Simulation summary

CaAsS3 (P21/c) / r2SCAN shifted to the HSE06 gap / onset of direct absorption at 1 per μm 3.32 eV / calculated onset above band gap 0.13 eV / onset of direct absorption at 10 per μm 3.47 eV / direct absorption at 589 nm 0.00 per μm / efficiency of an ideal solar cell 0.5 μm thick by direct absorption 2.0 %